Calculated properties

| Formula | Space group | Case | Theory | Result |
|---|---|---|---|---|
| BaCaMo4O8 | Amm2 | +3.6% uniaxial strain along [001], other dimensions held | DFT-r2SCAN | density of states within about 0.4 eV of the Fermi level 0.317 states/eV per atom |
| tetragonal Co3Cu | P4/mmm | - | mBEEF | volume 11 Å³/atom |